Simulation summary

According to GGA-PBE, monoclinic HfVO4 in No. 4 (ferromagnetic configuration) has a maximum atom-resolved spin moment of 0.826 μ_B.